First-principles data

With r2SCAN-D4//ωB97X-D3(BJ), we obtain for the product complex of the gas-phase reaction Hf(N(CH3)2)3Cp + C6H5OH → Hf(OC6H5)(N(CH3)2)2Cp + HN(CH3)2 (singlet; second reactant: a molecular model of a phenolic hydroxyl; surface modeled: an oxidised carbon mask, or a resist) (remark: not checked against measurements) an enthalpy relative to the separated reactants at 298 K of -127.7 kJ/mol.
Calculations on the product complex of the gas-phase ligand exchange Pt(acac)2 + AlCl3 → Pt(acac)Cl + Al(acac)Cl2 (singlet; acac: acetylacetonate) with r2SCAN-D4//ωB97X-D3(BJ) (remark: not checked against measurements) yield an enthalpy relative to the separated reactants at 298 K of -170.4 kJ/mol.
With ωB97M-V//ωB97X-D3(BJ), we obtain for the initial complex formed between HfF4 and CH3OH in the gas phase before protolytic cleavage to Hf(CH3O)F3 and HF (singlet state) (remark: not checked against measurements) an enthalpy relative to the separated reactants at 298 K of -88.3 kJ/mol.
Calculations on the pre-reaction complex for the gas-phase abstraction reaction In(CH3)3 + OH → In(CH2)(CH3)2 + H2O (S = 1/2) with ωB97M-V//ωB97X-D3(BJ) (remark: not checked against measurements) yield an enthalpy relative to the separated reactants at 298 K of -141.1 kJ/mol.
Calculations on the pre-reaction complex for the gas-phase abstraction reaction TaI5 + SiH3 → TaI4 + SiH3I (S = 1/2) with ωB97M-V//ωB97X-D3(BJ) (remark: not checked against measurements; strong spin-orbit coupling is left out) yield an enthalpy relative to the separated reactants at 298 K of -22.8 kJ/mol.
With PBE0-D3(BJ)//ωB97X-D3(BJ), we obtain for the product complex of the gas-phase reaction C6H5NH2 + Si(OH)3(Si(OH)3) → SiH(OH)3 + Si(OH)3(NHC6H5) (singlet; second reactant: a molecular model of an oxygen vacancy, which is an Si-Si bond; surface modeled: silica) (remark: not checked against measurements) an enthalpy relative to the separated reactants at 298 K of -135.1 kJ/mol.
With r2SCAN-D4//ωB97X-D3(BJ), we obtain for the reactant complex of the gas-phase protolysis WOCl4 + (CH3)2NNH2 → WO(CH3N(CH3)NH)Cl3 + HCl (singlet state) (remark: not checked against measurements) an enthalpy relative to the separated reactants at 298 K of -87.2 kJ/mol.
With PBE0-D3(BJ)//ωB97X-D3(BJ), we obtain for the product complex of the gas-phase ligand exchange RhCl3 + Al(C2H5)3 → Rh(C2H5)Cl2 + Al(C2H5)2Cl (singlet) (remark: not checked against measurements; a ground state's spin is unsure) an enthalpy relative to the separated reactants at 298 K of -414.3 kJ/mol.
With PW6B95-D3(BJ)//ωB97X-D3(BJ), we obtain for the product complex of the gas-phase reaction Hf(N(CH3)2)3Cp + HOSiH2OSiH2OH → Hf(OSiH2OSiH2OH)(N(CH3)2)2Cp + HN(CH3)2 (singlet; second reactant: a molecular model of a pair of neighbouring silanols; surface modeled: silica) (remark: not checked against measurements) an enthalpy relative to the separated reactants at 298 K of -176.8 kJ/mol.
With ωB97M-V//ωB97X-D3(BJ), we obtain for an intermediate of the gas-phase protolysis NbBr5 + N2H4 → Nb(NH2NH)Br4 + HBr (singlet, whose only reacting bonds are the old H-N and the new Nb-N) (remark: not checked against measurements) an enthalpy relative to the separated reactants at 298 K of -43.4 kJ/mol.
Calculations on the initial complex formed by RhCl(PF3)2 and Si2H6 en route to Rh(SiH3)(PF3)2 and SiH3Cl via gas-phase silylation (singlet state) with ωB97M-V//ωB97X-D3(BJ) (remark: not checked against measurements) yield an enthalpy relative to the separated reactants at 298 K of -134.9 kJ/mol.
With r2SCAN-D4//ωB97X-D3(BJ), we obtain for the reactant complex of the gas-phase oxidative addition CuCp + Si2H6 → Cu(SiH3)2Cp (singlet state) (remark: not checked against measurements) an enthalpy relative to the separated reactants at 298 K of -156.0 kJ/mol.
With PBE0-D3(BJ)//ωB97X-D3(BJ) (ωB97X-V for some structures), we obtain for an intermediate in the gas-phase ligand metathesis MoF5 + Al(CH3)2Cl → MoClF4 + Al(CH3)2F (doublet, with both the old and the new bonds) (remark: not checked against measurements) an enthalpy relative to the separated reactants at 298 K of -141.8 kJ/mol.
Calculations on the product complex of the gas-phase protolysis IrCp(CO)2 + HCl → IrCl(CO)2 + CpH (singlet) with ωB97M-V//ωB97X-D3(BJ) (remark: not checked against measurements) yield an enthalpy relative to the separated reactants at 298 K of -21.6 kJ/mol.
With r2SCAN-D4//ωB97X-D3(BJ), we obtain for the reactant complex of the gas-phase oxidative addition IrCp(CO) + SiH2Cl2 → Ir(SiH2Cl)CpCl(CO) (S = 1) (remark: not checked against measurements; strong spin-orbit coupling is left out) an enthalpy relative to the separated reactants at 298 K of -26.5 kJ/mol.
With ωB97M-V//ωB97X-D3(BJ), we obtain for the product complex of the gas-phase protolysis Rh(cod)Cp + N2H4 → Rh(NH2NH)(cod) + CpH (singlet; cod: 1,5-cyclooctadiene) (remark: not checked against measurements) an enthalpy relative to the separated reactants at 298 K of 90.6 kJ/mol.
Calculations on the product complex of the gas-phase protolysis InCp + HCOOH → In(HCOO) + CpH (singlet) with PW6B95-D3(BJ)//ωB97X-D3(BJ) (remark: not checked against measurements) yield an enthalpy relative to the separated reactants at 298 K of -24.0 kJ/mol.
With PW6B95-D3(BJ)//ωB97X-D3(BJ), we obtain for the post-reaction complex of the gas-phase protolysis InCl3 + HI → InCl2I + HCl (singlet state) (remark: not checked against measurements) an enthalpy relative to the separated reactants at 298 K of -58.4 kJ/mol.
With r2SCAN-D4//ωB97X-D3(BJ), we obtain for the prereaction complex for the ligand exchange Al(CH3)2Cl(g) + Al(C2H5)3(g) → Al(C2H5)(CH3)2(g) + Al(C2H5)2Cl(g) (singlet state) (remark: not checked against measurements) an enthalpy relative to the separated reactants at 298 K of -98.1 kJ/mol.
Calculations on the reactant complex of the gas-phase reaction HfCp2Cl2 + Si(O)(OSiH3)2 → Hf(OSiCl(OSiH3)2)Cp2Cl (singlet; second reactant: a molecular model of a silanone, which is an Si=O; surface modeled: silica) with PW6B95-D3(BJ)//ωB97X-D3(BJ) (remark: not checked against measurements) yield an enthalpy relative to the separated reactants at 298 K of -81.1 kJ/mol.
Calculations on the reactant complex of the gas-phase protolysis Ti(N(CH3)2)4 + HCOOH → Ti(N(CH3)2)3(HCOO) + HN(CH3)2 (singlet state) with PBE0-D3(BJ)//ωB97X-D3(BJ) (remark: not checked against measurements) yield an enthalpy relative to the separated reactants at 298 K of -50.2 kJ/mol.
Calculations on an intermediate formed en route to Mo(HCOO)(OH)Cl2 in the gas-phase addition reaction between MoO2Cl2 and HCHO (singlet, whose only reacting bonds are the old H-C and the new C-O) with r2SCAN-D4//ωB97X-D3(BJ) (remark: not checked against measurements) yield an enthalpy relative to the separated reactants at 298 K of -14.0 kJ/mol.
Calculations on the product complex of the gas-phase reaction H2O + Si(OH)3(Si(OH)3) → SiH(OH)3 + Si(OH)4 (singlet; second reactant: a molecular model of an oxygen vacancy, which is an Si-Si bond; surface modeled: silica) with PW6B95-D3(BJ)//ωB97X-D3(BJ) (remark: not checked against measurements) yield an enthalpy relative to the separated reactants at 298 K of -173.8 kJ/mol.
With ωB97M-V//ωB97X-D3(BJ), we obtain for the reactant complex of the gas-phase protolysis Rh(acac)3 + CH3OH → Rh(CH3O)(acac)2 + Hacac (singlet; Hacac: acetylacetone (enol), acac: acetylacetonate) (remark: not checked against measurements) an enthalpy relative to the separated reactants at 298 K of -37.8 kJ/mol.